1. amorphous phase of InGaZnO4 (270 K/ps quench), In atom (neighbours O at 2.13, 2.13, 2.20 and 2.30 Å; H at 1.72 Å; nearest metal Zn at 3.19 Å; 1.72 Å from the defect) at interstitial H (charge -1; as H on metal; nearest metals In at 1.7 Å, Zn at 3.0 Å, Ga at 3.2 Å, Zn at 3.4 Å and Zn at 3.5 Å): HSE06 ΔSCF on r2SCAN geometries (remark: not checked against measurements; a learned potential made the glass; usually not the lowest form at this charge; without the cell's charged background, about 0.2 eV higher per unit of positive charge) In 3d core-level shift (CLS) from the mean In binding energy in the pristine film -0.14 eV